[HSE] FrRb₂TaO₄ (I-42m), +2% biaxial strain in the (001) plane: computed lowest direct bandgap = 4.768 eV
[GGA-PBEsol] Ca₂Mg₃Pd₂ (C2/m): computed band gap = 0.0 eV
[r²SCAN] Ga₃Al₂P₂Sb₃ (R3m), on the lattice of Ga3Al2As2Sb3: lowest zone-center optical phonon frequency (negative if imaginary) = 38.82 cm^-1
[HSE] BaZnGe (P63/mmc), +0.8% biaxial strain in the (0001) plane (remark: without LO-TO splitting): highest phonon wavenumber at q = 0 (without LO–TO splitting) = 186 cm^-1
[DSH] Al2BAs3 (I-4m2): computed band gap = 1.6 eV
[r²SCAN] In₇As₃Sb₄ (R3m): volume per atom = 32 A^3/atom
[r²SCAN] Ta₃NbAs₄S₄ (Pm) (remark: without LO-TO splitting): highest phonon wavenumber at q = 0 (without LO–TO splitting) = 358 cm^-1
[HSE] SrSnS3 (R-3c) (remark: without LO-TO splitting): highest phonon wavenumber at q = 0 (without LO–TO splitting) = 358 cm^-1
[PBEsol+SOC] MgMn₃Se₃Te (P3m1) (remark: not the ground state): total magnetic moment per atom = 1.9 μB/atom
[DFT-LDA] molybdenum monophosphide (P-6m2), -1.5% biaxial strain in the (11-20) plane: lowest zone-center optical phonon frequency (negative if imaginary) = 432.0 cm^-1
[PET-OMat-S (machine-learned potential)] InAl3B2Sb6 (P3m1) (remark: without LO-TO splitting): highest phonon wavenumber at q = 0 (without LO–TO splitting) = 528 cm^-1
[GGA-PBEsol] ordered Hf₀.₅Zr₀.₅Ni₂ (F-43m): Poisson's ratio (Voigt–Reuss–Hill average) = 0.301, polycrystalline longitudinal sound velocity = 5.445 km s⁻¹, polycrystalline transverse sound velocity = 2.905 km s⁻¹, Debye temperature ΘD from the average sound velocity = 406.6 K
[HSE] Nd₂Ni₂GeSi (P-6m2): total magnetic moment per atom = 1.1 μB/atom
[r²SCAN+D3(BJ)] Fr₂KIBr₂ (C2/m): formation energy per atom = -2.0 eV per atom
[HSEsol] ZrNbWPd (Immm), +2% uniaxial strain along [010]: computed band gap = 0.0 eV
[DFT-LDA] TiRh (Cmmm): D(E) averaged from about 0.4 eV below to about 0.4 eV above EF = 0.999 states/eV per atom